Simulation summary

At the r2SCAN molecular dynamics level, the recoil ejection of SiCl from the surface of (111)-oriented Si slab with each top Si atom singly terminated by Cl (SiCl group with 3 Si–Si bonds to the solid and its Si at 2.06 Å below the outermost atom, launched as a whole with 8.435 eV along the outward normal, 1.15 nm² surface cell, T = 0 K, single trajectory) shows a potential energy gained by the system at time 140.08 fs of 6.80 eV.